Relaxed structures from a DFT study of CHC adsorbed on Ir(111) precovered with 3.9 C per nm²

They can include metastable forms and reference structures, such as a clean host or a free molecule. Learned potentials proposed many of the starting structures, and made any amorphous part.

A slab (C6HIr96), relaxed in rev-vdW-DF2 with the first 64 atoms held:
103
Lattice="10.9144 0 0 -5.4572 9.4522 0 0 0 27.5" pbc="T T F"
Ir 1.364 0.788 6
Ir 4.093 0.788 6
Ir 6.822 0.788 6
Ir 9.55 0.788 6
Ir 0 3.151 6
Ir 2.729 3.151 6
Ir 5.457 3.151 6
Ir 8.186 3.151 6
Ir -1.364 5.514 6
Ir 1.364 5.514 6
Ir 4.093 5.514 6
Ir 6.822 5.514 6
Ir -2.729 7.877 6
Ir 0 7.877 6
Ir 2.729 7.877 6
Ir 5.457 7.877 6
Ir 0 0 8.228
Ir 2.729 0 8.228
Ir 5.457 0 8.228
Ir 8.186 0 8.228
Ir -1.364 2.363 8.228
Ir 1.364 2.363 8.228
Ir 4.093 2.363 8.228
Ir 6.822 2.363 8.228
Ir -2.729 4.726 8.228
Ir 0 4.726 8.228
Ir 2.729 4.726 8.228
Ir 5.457 4.726 8.228
Ir -4.093 7.089 8.228
Ir -1.364 7.089 8.228
Ir 1.364 7.089 8.228
Ir 4.093 7.089 8.228
Ir 0 1.575 10.456
Ir 2.729 1.575 10.456
Ir 5.457 1.575 10.456
Ir 8.186 1.575 10.456
Ir -1.364 3.938 10.456
Ir 1.364 3.938 10.456
Ir 4.093 3.938 10.456
Ir 6.822 3.938 10.456
Ir -2.729 6.301 10.456
Ir 0 6.301 10.456
Ir 2.729 6.301 10.456
Ir 5.457 6.301 10.456
Ir -4.093 8.665 10.456
Ir -1.364 8.665 10.456
Ir 1.364 8.665 10.456
Ir 4.093 8.665 10.456
Ir 1.364 0.788 12.684
Ir 4.093 0.788 12.684
Ir 6.822 0.788 12.684
Ir 9.55 0.788 12.684
Ir 0 3.151 12.684
Ir 2.729 3.151 12.684
Ir 5.457 3.151 12.684
Ir 8.186 3.151 12.684
Ir -1.364 5.514 12.684
Ir 1.364 5.514 12.684
Ir 4.093 5.514 12.684
Ir 6.822 5.514 12.684
Ir -2.729 7.877 12.684
Ir 0 7.877 12.684
Ir 2.729 7.877 12.684
Ir 5.457 7.877 12.684
Ir 0.001 0.001 14.863
Ir 1.384 2.348 14.931
Ir 4.097 2.363 14.894
Ir 6.824 2.361 14.901
Ir 9.548 2.364 14.914
Ir -2.722 4.725 14.87
Ir 0.01 4.731 14.924
Ir 2.721 4.726 14.88
Ir 5.456 4.725 14.894
Ir -1.359 7.093 14.927
Ir 1.366 7.079 14.869
Ir 4.082 7.079 14.916
Ir 6.817 7.079 14.901
Ir -2.736 9.45 14.887
Ir 0.001 9.44 14.909
Ir 2.739 9.439 14.893
Ir 8.167 1.554 17.058
Ir 4.153 3.908 17.148
Ir -0.048 6.301 17.143
Ir 5.454 6.275 17.051
Ir -4.101 8.592 17.146
Ir 4.052 8.637 17.131
Ir 1.383 8.719 17.145
Ir 2.703 1.536 17.18
Ir -0.014 1.62 17.164
Ir 5.552 1.608 17.179
Ir -1.317 3.906 17.171
Ir 1.327 3.865 17.165
Ir 6.783 3.901 17.152
Ir -2.738 6.339 17.166
Ir -1.447 8.639 17.193
Ir 2.758 6.295 17.255
C 8.182 4.716 18.231
C 5.42 9.433 18.225
C 2.75 4.572 18.269
C 1.255 7.161 18.255
C 4.374 0.936 18.516
C 3.23 0.331 18.875
H 2.697 0.04 19.775

A slab (C6HIr96), relaxed in rev-vdW-DF2 with the first 64 atoms held:
103
Lattice="10.9144 0 0 -5.4572 9.4522 0 0 0 27.5" pbc="T T F"
Ir 1.364 0.788 6
Ir 4.093 0.788 6
Ir 6.822 0.788 6
Ir 9.55 0.788 6
Ir 0 3.151 6
Ir 2.729 3.151 6
Ir 5.457 3.151 6
Ir 8.186 3.151 6
Ir -1.364 5.514 6
Ir 1.364 5.514 6
Ir 4.093 5.514 6
Ir 6.822 5.514 6
Ir -2.729 7.877 6
Ir 0 7.877 6
Ir 2.729 7.877 6
Ir 5.457 7.877 6
Ir 0 0 8.228
Ir 2.729 0 8.228
Ir 5.457 0 8.228
Ir 8.186 0 8.228
Ir -1.364 2.363 8.228
Ir 1.364 2.363 8.228
Ir 4.093 2.363 8.228
Ir 6.822 2.363 8.228
Ir -2.729 4.726 8.228
Ir 0 4.726 8.228
Ir 2.729 4.726 8.228
Ir 5.457 4.726 8.228
Ir -4.093 7.089 8.228
Ir -1.364 7.089 8.228
Ir 1.364 7.089 8.228
Ir 4.093 7.089 8.228
Ir 0 1.575 10.456
Ir 2.729 1.575 10.456
Ir 5.457 1.575 10.456
Ir 8.186 1.575 10.456
Ir -1.364 3.938 10.456
Ir 1.364 3.938 10.456
Ir 4.093 3.938 10.456
Ir 6.822 3.938 10.456
Ir -2.729 6.301 10.456
Ir 0 6.301 10.456
Ir 2.729 6.301 10.456
Ir 5.457 6.301 10.456
Ir -4.093 8.665 10.456
Ir -1.364 8.665 10.456
Ir 1.364 8.665 10.456
Ir 4.093 8.665 10.456
Ir 1.364 0.788 12.684
Ir 4.093 0.788 12.684
Ir 6.822 0.788 12.684
Ir 9.55 0.788 12.684
Ir 0 3.151 12.684
Ir 2.729 3.151 12.684
Ir 5.457 3.151 12.684
Ir 8.186 3.151 12.684
Ir -1.364 5.514 12.684
Ir 1.364 5.514 12.684
Ir 4.093 5.514 12.684
Ir 6.822 5.514 12.684
Ir -2.729 7.877 12.684
Ir 0 7.877 12.684
Ir 2.729 7.877 12.684
Ir 5.457 7.877 12.684
Ir 2.73 0 14.902
Ir 10.906 0.001 14.918
Ir -1.353 2.36 14.896
Ir 1.369 2.371 14.867
Ir 4.09 2.359 14.887
Ir 6.823 2.35 14.909
Ir -0.001 4.73 14.919
Ir 2.752 4.714 14.934
Ir 5.458 4.729 14.893
Ir 8.183 4.727 14.912
Ir -4.088 7.098 14.893
Ir -1.357 7.091 14.871
Ir 1.377 7.094 14.921
Ir 4.09 7.095 14.875
Ir 0.011 9.449 14.912
Ir 2.736 9.447 14.867
Ir 2.758 1.541 17.148
Ir 5.423 1.508 17.145
Ir -0.022 1.574 17.136
Ir 8.21 1.665 17.148
Ir -1.393 3.933 17.07
Ir 5.53 6.323 17.145
Ir -4.081 8.665 17.051
Ir 1.334 8.669 17.134
Ir 1.366 4.002 17.167
Ir 4.122 3.974 17.178
Ir 6.856 3.995 17.234
Ir -2.758 6.278 17.158
Ir 0.054 6.28 17.172
Ir 2.702 6.251 17.161
Ir -1.366 8.718 17.162
Ir 4.13 8.693 17.242
C 8.084 0.101 18.247
C 1.372 2.363 18.223
C -1.362 7.09 18.23
C 4.11 6.995 18.263
C 5.467 2.817 18.525
C 5.441 4.11 18.882
H 5.414 4.722 19.778

A slab (C6HIr96), relaxed in rev-vdW-DF2 with the first 64 atoms held:
103
Lattice="10.9144 0 0 -5.4572 9.4522 0 0 0 27.5" pbc="T T F"
Ir 1.364 0.788 6
Ir 4.093 0.788 6
Ir 6.822 0.788 6
Ir 9.55 0.788 6
Ir 0 3.151 6
Ir 2.729 3.151 6
Ir 5.457 3.151 6
Ir 8.186 3.151 6
Ir -1.364 5.514 6
Ir 1.364 5.514 6
Ir 4.093 5.514 6
Ir 6.822 5.514 6
Ir -2.729 7.877 6
Ir 0 7.877 6
Ir 2.729 7.877 6
Ir 5.457 7.877 6
Ir 0 0 8.228
Ir 2.729 0 8.228
Ir 5.457 0 8.228
Ir 8.186 0 8.228
Ir -1.364 2.363 8.228
Ir 1.364 2.363 8.228
Ir 4.093 2.363 8.228
Ir 6.822 2.363 8.228
Ir -2.729 4.726 8.228
Ir 0 4.726 8.228
Ir 2.729 4.726 8.228
Ir 5.457 4.726 8.228
Ir -4.093 7.089 8.228
Ir -1.364 7.089 8.228
Ir 1.364 7.089 8.228
Ir 4.093 7.089 8.228
Ir 0 1.575 10.456
Ir 2.729 1.575 10.456
Ir 5.457 1.575 10.456
Ir 8.186 1.575 10.456
Ir -1.364 3.938 10.456
Ir 1.364 3.938 10.456
Ir 4.093 3.938 10.456
Ir 6.822 3.938 10.456
Ir -2.729 6.301 10.456
Ir 0 6.301 10.456
Ir 2.729 6.301 10.456
Ir 5.457 6.301 10.456
Ir -4.093 8.665 10.456
Ir -1.364 8.665 10.456
Ir 1.364 8.665 10.456
Ir 4.093 8.665 10.456
Ir 1.364 0.788 12.684
Ir 4.093 0.788 12.684
Ir 6.822 0.788 12.684
Ir 9.55 0.788 12.684
Ir 0 3.151 12.684
Ir 2.729 3.151 12.684
Ir 5.457 3.151 12.684
Ir 8.186 3.151 12.684
Ir -1.364 5.514 12.684
Ir 1.364 5.514 12.684
Ir 4.093 5.514 12.684
Ir 6.822 5.514 12.684
Ir -2.729 7.877 12.684
Ir 0 7.877 12.684
Ir 2.729 7.877 12.684
Ir 5.457 7.877 12.684
Ir 8.181 0.001 14.863
Ir 6.813 2.344 14.907
Ir -1.347 2.357 14.923
Ir 1.386 2.376 14.932
Ir 4.086 2.367 14.893
Ir -2.72 4.73 14.905
Ir 0.014 4.729 14.874
Ir 2.725 4.726 14.863
Ir 5.47 4.741 14.907
Ir -4.091 7.095 14.857
Ir -1.368 7.094 14.913
Ir 1.377 7.072 14.921
Ir 4.099 7.096 14.906
Ir -2.716 9.437 14.908
Ir 0.013 9.448 14.901
Ir 5.451 9.451 14.899
Ir 0.051 1.573 17.076
Ir 6.839 3.892 17.083
Ir 4.181 3.962 17.133
Ir -2.698 6.287 17.129
Ir 2.762 6.349 17.139
Ir 5.452 6.295 17.138
Ir 4.127 8.674 17.139
Ir 2.71 1.594 17.206
Ir 8.184 1.645 17.16
Ir 5.442 1.654 17.195
Ir -1.43 3.914 17.159
Ir -0.02 6.357 17.158
Ir -1.318 8.605 17.15
Ir 1.353 8.631 17.16
Ir -4.112 8.74 17.157
Ir 1.366 3.906 17.253
C 8.196 0.016 18.228
C -4.081 7.115 18.215
C -0.114 4.778 18.263
C 2.856 4.804 18.256
C 4.101 0.458 18.531
C 4.061 1.754 18.879
H 4.043 2.368 19.773

A slab (C6HIr96), relaxed in rev-vdW-DF2 with the first 64 atoms held:
103
Lattice="10.9144 0 0 -5.4572 9.4522 0 0 0 27.5" pbc="T T F"
Ir 1.364 0.788 6
Ir 4.093 0.788 6
Ir 6.822 0.788 6
Ir 9.55 0.788 6
Ir 0 3.151 6
Ir 2.729 3.151 6
Ir 5.457 3.151 6
Ir 8.186 3.151 6
Ir -1.364 5.514 6
Ir 1.364 5.514 6
Ir 4.093 5.514 6
Ir 6.822 5.514 6
Ir -2.729 7.877 6
Ir 0 7.877 6
Ir 2.729 7.877 6
Ir 5.457 7.877 6
Ir 0 0 8.228
Ir 2.729 0 8.228
Ir 5.457 0 8.228
Ir 8.186 0 8.228
Ir -1.364 2.363 8.228
Ir 1.364 2.363 8.228
Ir 4.093 2.363 8.228
Ir 6.822 2.363 8.228
Ir -2.729 4.726 8.228
Ir 0 4.726 8.228
Ir 2.729 4.726 8.228
Ir 5.457 4.726 8.228
Ir -4.093 7.089 8.228
Ir -1.364 7.089 8.228
Ir 1.364 7.089 8.228
Ir 4.093 7.089 8.228
Ir 0 1.575 10.456
Ir 2.729 1.575 10.456
Ir 5.457 1.575 10.456
Ir 8.186 1.575 10.456
Ir -1.364 3.938 10.456
Ir 1.364 3.938 10.456
Ir 4.093 3.938 10.456
Ir 6.822 3.938 10.456
Ir -2.729 6.301 10.456
Ir 0 6.301 10.456
Ir 2.729 6.301 10.456
Ir 5.457 6.301 10.456
Ir -4.093 8.665 10.456
Ir -1.364 8.665 10.456
Ir 1.364 8.665 10.456
Ir 4.093 8.665 10.456
Ir 1.364 0.788 12.684
Ir 4.093 0.788 12.684
Ir 6.822 0.788 12.684
Ir 9.55 0.788 12.684
Ir 0 3.151 12.684
Ir 2.729 3.151 12.684
Ir 5.457 3.151 12.684
Ir 8.186 3.151 12.684
Ir -1.364 5.514 12.684
Ir 1.364 5.514 12.684
Ir 4.093 5.514 12.684
Ir 6.822 5.514 12.684
Ir -2.729 7.877 12.684
Ir 0 7.877 12.684
Ir 2.729 7.877 12.684
Ir 5.457 7.877 12.684
Ir 1.371 2.34 14.92
Ir 9.55 2.342 14.865
Ir 4.102 2.374 14.926
Ir 6.814 2.36 14.917
Ir 0.013 4.705 14.904
Ir 2.737 4.722 14.873
Ir 5.449 4.718 14.862
Ir 8.184 4.711 14.909
Ir -1.36 7.093 14.878
Ir 1.373 7.087 14.9
Ir 4.103 7.071 14.915
Ir 6.822 7.083 14.901
Ir -2.722 9.447 14.902
Ir 0.012 9.45 14.878
Ir 2.744 9.441 14.93
Ir 5.452 9.451 14.881
Ir 2.742 1.547 17.059
Ir 8.147 1.559 17.141
Ir 1.326 3.9 17.134
Ir 6.871 3.918 17.126
Ir -2.671 6.315 17.075
Ir -0.026 6.27 17.053
Ir 5.501 6.332 17.138
Ir 5.458 1.596 17.159
Ir 4.085 3.89 17.246
Ir -1.363 4.007 17.158
Ir 2.698 6.347 17.155
Ir -3.989 8.602 17.162
Ir -1.368 8.621 17.208
Ir 1.388 8.632 17.212
Ir 4.053 8.588 17.17
Ir 0.038 1.558 17.25
C 5.492 9.277 18.247
C 9.459 2.419 18.25
C 2.602 4.779 18.262
C 5.573 4.772 18.252
C 5.434 0.294 18.547
C 0.022 8.428 18.865
H 0.027 7.826 19.769

A slab (C6HIr96), relaxed in rev-vdW-DF2 with the first 64 atoms held:
103
Lattice="10.9144 0 0 -5.4572 9.4522 0 0 0 27.5" pbc="T T F"
Ir 1.364 0.788 6
Ir 4.093 0.788 6
Ir 6.822 0.788 6
Ir 9.55 0.788 6
Ir 0 3.151 6
Ir 2.729 3.151 6
Ir 5.457 3.151 6
Ir 8.186 3.151 6
Ir -1.364 5.514 6
Ir 1.364 5.514 6
Ir 4.093 5.514 6
Ir 6.822 5.514 6
Ir -2.729 7.877 6
Ir 0 7.877 6
Ir 2.729 7.877 6
Ir 5.457 7.877 6
Ir 0 0 8.228
Ir 2.729 0 8.228
Ir 5.457 0 8.228
Ir 8.186 0 8.228
Ir -1.364 2.363 8.228
Ir 1.364 2.363 8.228
Ir 4.093 2.363 8.228
Ir 6.822 2.363 8.228
Ir -2.729 4.726 8.228
Ir 0 4.726 8.228
Ir 2.729 4.726 8.228
Ir 5.457 4.726 8.228
Ir -4.093 7.089 8.228
Ir -1.364 7.089 8.228
Ir 1.364 7.089 8.228
Ir 4.093 7.089 8.228
Ir 0 1.575 10.456
Ir 2.729 1.575 10.456
Ir 5.457 1.575 10.456
Ir 8.186 1.575 10.456
Ir -1.364 3.938 10.456
Ir 1.364 3.938 10.456
Ir 4.093 3.938 10.456
Ir 6.822 3.938 10.456
Ir -2.729 6.301 10.456
Ir 0 6.301 10.456
Ir 2.729 6.301 10.456
Ir 5.457 6.301 10.456
Ir -4.093 8.665 10.456
Ir -1.364 8.665 10.456
Ir 1.364 8.665 10.456
Ir 4.093 8.665 10.456
Ir 1.364 0.788 12.684
Ir 4.093 0.788 12.684
Ir 6.822 0.788 12.684
Ir 9.55 0.788 12.684
Ir 0 3.151 12.684
Ir 2.729 3.151 12.684
Ir 5.457 3.151 12.684
Ir 8.186 3.151 12.684
Ir -1.364 5.514 12.684
Ir 1.364 5.514 12.684
Ir 4.093 5.514 12.684
Ir 6.822 5.514 12.684
Ir -2.729 7.877 12.684
Ir 0 7.877 12.684
Ir 2.729 7.877 12.684
Ir 5.457 7.877 12.684
Ir 5.46 0.006 14.896
Ir 8.183 0.002 14.922
Ir 1.388 2.348 14.913
Ir -1.359 2.357 14.897
Ir 4.097 2.381 14.901
Ir 6.826 2.367 14.853
Ir 0.014 4.738 14.901
Ir 2.729 4.742 14.87
Ir 5.456 4.73 14.907
Ir 8.181 4.713 14.906
Ir -1.373 7.095 14.9
Ir 1.373 7.083 14.869
Ir 6.816 7.092 14.868
Ir -2.732 9.428 14.919
Ir 5.461 9.436 14.873
Ir 4.091 7.08 14.963
Ir 2.777 1.529 17.071
Ir 8.23 1.58 17.133
Ir -1.306 3.942 17.082
Ir 1.333 3.88 17.15
Ir 4.115 3.918 17.142
Ir 6.832 3.959 17.146
Ir -2.682 6.228 17.14
Ir -0.072 6.242 17.137
Ir 1.381 8.735 17.104
Ir 0.001 1.647 17.157
Ir 5.401 1.569 17.157
Ir 5.445 6.252 17.156
Ir -1.316 8.68 17.158
Ir 4.068 8.671 17.15
Ir 2.749 6.341 17.348
Ir -4.028 8.675 17.261
C 6.824 2.352 18.228
C 10.847 0.076 18.259
C 2.729 4.559 18.291
C 6.854 6.945 18.265
C 1.281 7.165 18.394
C 0.075 7.8 18.706
H -0.324 8.011 19.703

A slab (C4Ir96), relaxed in rev-vdW-DF2 with the first 64 atoms held:
100
Lattice="10.9144 0 0 -5.4572 9.4522 0 0 0 27.5" pbc="T T F"
Ir 1.364 0.788 6
Ir 4.093 0.788 6
Ir 6.822 0.788 6
Ir 9.55 0.788 6
Ir 0 3.151 6
Ir 2.729 3.151 6
Ir 5.457 3.151 6
Ir 8.186 3.151 6
Ir -1.364 5.514 6
Ir 1.364 5.514 6
Ir 4.093 5.514 6
Ir 6.822 5.514 6
Ir -2.729 7.877 6
Ir 0 7.877 6
Ir 2.729 7.877 6
Ir 5.457 7.877 6
Ir 0 0 8.228
Ir 2.729 0 8.228
Ir 5.457 0 8.228
Ir 8.186 0 8.228
Ir -1.364 2.363 8.228
Ir 1.364 2.363 8.228
Ir 4.093 2.363 8.228
Ir 6.822 2.363 8.228
Ir -2.729 4.726 8.228
Ir 0 4.726 8.228
Ir 2.729 4.726 8.228
Ir 5.457 4.726 8.228
Ir -4.093 7.089 8.228
Ir -1.364 7.089 8.228
Ir 1.364 7.089 8.228
Ir 4.093 7.089 8.228
Ir 0 1.575 10.456
Ir 2.729 1.575 10.456
Ir 5.457 1.575 10.456
Ir 8.186 1.575 10.456
Ir -1.364 3.938 10.456
Ir 1.364 3.938 10.456
Ir 4.093 3.938 10.456
Ir 6.822 3.938 10.456
Ir -2.729 6.301 10.456
Ir 0 6.301 10.456
Ir 2.729 6.301 10.456
Ir 5.457 6.301 10.456
Ir -4.093 8.665 10.456
Ir -1.364 8.665 10.456
Ir 1.364 8.665 10.456
Ir 4.093 8.665 10.456
Ir 1.364 0.788 12.684
Ir 4.093 0.788 12.684
Ir 6.822 0.788 12.684
Ir 9.55 0.788 12.684
Ir 0 3.151 12.684
Ir 2.729 3.151 12.684
Ir 5.457 3.151 12.684
Ir 8.186 3.151 12.684
Ir -1.364 5.514 12.684
Ir 1.364 5.514 12.684
Ir 4.093 5.514 12.684
Ir 6.822 5.514 12.684
Ir -2.729 7.877 12.684
Ir 0 7.877 12.684
Ir 2.729 7.877 12.684
Ir 5.457 7.877 12.684
Ir -0.001 0 14.871
Ir -1.362 2.364 14.919
Ir 1.375 2.356 14.912
Ir 4.097 2.373 14.89
Ir 6.838 2.371 14.889
Ir -2.718 4.727 14.872
Ir 0.015 4.73 14.924
Ir 2.727 4.734 14.882
Ir 5.463 4.729 14.902
Ir -1.356 7.073 14.906
Ir 1.375 7.079 14.872
Ir 4.087 7.082 14.93
Ir 6.821 7.083 14.91
Ir -2.739 9.446 14.887
Ir 0.006 9.437 14.906
Ir 2.743 9.438 14.904
Ir 2.783 1.545 17.059
Ir 5.472 1.575 17.096
Ir 8.158 1.562 17.067
Ir -0.04 6.307 17.141
Ir 5.466 6.287 17.063
Ir 4.073 8.646 17.142
Ir -1.396 8.686 17.079
Ir 0.007 1.621 17.162
Ir -1.304 3.906 17.175
Ir 1.346 3.868 17.161
Ir 4.176 3.874 17.157
Ir 6.788 3.893 17.161
Ir -2.721 6.356 17.168
Ir -4.021 8.631 17.159
Ir 1.362 8.756 17.154
Ir 2.772 6.299 17.255
C -2.719 4.72 18.223
C 1.266 7.17 18.238
C -5.44 9.439 18.216
C 2.765 4.571 18.259
